DFT results

α-cristobalite SiO2(101) with 4.9 NH2 per nm², band of the twist of NH2 bonded to Hf and Si (the higher in wavenumber of 2 such; one mode per cell) at the reacting site after the step N-H* + HfCl4 → N-HfCl3* + HCl, 1.6 nm² cell; HSE06-D3(BJ) (remark: not checked against measurements; one of several forms of this termination; the product may have lower forms); IR intensity per cell with the field normal to the surface: 6.5 km/mol
otherwise hydrogen-terminated Si(110) surface, band of the Ge-Cl stretch of Cl bonded to Ge (one mode per cell) at the reacting site before the step Cl* + H* → HCl(g) (at two top atoms that face each other across a trough (Ge-Cl and Ge-H)), 1.3 nm² cell; GGA-PBEsol (remark: not checked against measurements; rough, from few k-points); sum of the two in-plane components of the infrared intensity per cell: 40 km/mol